Computed values

[GGA-PBEsol] a 3-atom Co cluster on α-cristobalite SiO2(101) with 4.9 NH2 per nm², lowest form found, unreacted with the surface (remark: the same calculation in r2SCAN+rVV10 missed its lab check; may include a change of the surface itself; rests on an intact structure that is metastable against reacting with the surface; the surface is metastable, as it has a lower form): E_detach (one atom to an isolated adatom) = 1.19 eV